First-principles data

crystal, case, method, remark, quadrupole coupling C_Q of ⁷¹Ga [MHz]
amorphous InGaZnO4 (cooled at 3 K/ps), "Ga atom (bonded to 4 O; 3.73 Å from the defect) at interstitial H (charge -1; as a hydroxyl; nearest metals Ga at 2.4 Å, Ga at 2.4 Å, In at 2.6 Å, In at 2.7 Å and In at 2.9 Å)", LAK on r2SCAN geometries, "such values missed their lab check; a learned potential made the glass; metals trap two of the electrons, and in HSE06 such forms are almost never as stable as charge +1; the sign means little, as η is near 1", -18.4